Calculated properties

When TiSnS<sub>4</sub> [Imma, #74] is calculated with MACE-MPA-0 (machine-learned potential), the softest optical mode frequency at q = 0 (negative if unstable) is -54.64 cm-1.

When LiCr<sub>3</sub>O<sub>8</sub> [Pnnm, #58] (-1% uniaxial strain along [001]) is calculated with DFT-PBEsol (remark: not the ground state), the highest spin magnetic moment among all atomic sites is 2.081 Bohr magnetons, the E<sub>strain</sub> is 0.571 meV per atom and the uniaxial normal stress (compression negative) is -1.695 GPa.

When Li2CrCoP2 [P-4m2] is calculated with PET-OMat-S (machine-learned potential), the C44 is 32.83 GPa.

We ran DFT-PBEsol on Ti3Ir3GeSi2 [P-62m] and found that its E<sub>f</sub> is -0.90 eV per atom.